Task: estimate the TM result for Cu_Rh in Mg3Rh3In (R-3m) (site fraction 1/12) (remark: doubtful: it includes the strain energy of another functional's geometry).
Answer: substitution energy E_sub 0.85 eV

Task: estimate the PET-OMat-S (machine-learned potential) result for HfNb6Mo2 (C2/m).
Answer: cell volume per atom 18.0 Å^3/atom

Q: What does PBEsol+DMFT give for TaRuPd2 (P4/mmm)?
A: The largest lasting magnetic moment of any d shell in the paramagnetic regime is 0.166 Bohr magnetons and the largest instantaneous d-shell magnetic moment is 1.491 Bohr magnetons.

Task: estimate the DFT (LDA) result for V_C^{0} (next to 4 Hf and 2 Zr) in Hf2Zr2C3 (P-1) (28-site supercell).
Answer: density of states N(E) averaged over approximately E_F ± 0.4 eV 0.385 states/eV per atom

Q: What does PBEsol+DMFT give for C substituting for N in Ni3N (P6322) (1 in 6)?
A: The largest lasting magnetic moment of any d shell in the paramagnetic regime is 0.100 Bohr magnetons and the largest instantaneous d-shell magnetic moment is 1.076 Bohr magnetons.

Q: What does HSE12s give for Rh3CuGa4 (C2/m)?
A: The density of states N(E) averaged over approximately E_F ± 0.4 eV is 0.210 states/eV per atom.

Task: estimate the DFT-HSE06 result for an Ag5Se(10-10) slab (P-62m) (t_film = 17.5 Å).
Answer: work function 5.05 eV

Task: estimate the DFT-HSE06 result for V_Na^{0} in NaAu3HfTe4 (P-43m) (36-atom supercell, elemental reference states) (remark: doubtful: it includes the strain energy of another functional's geometry).
Answer: formation energy 1.77 eV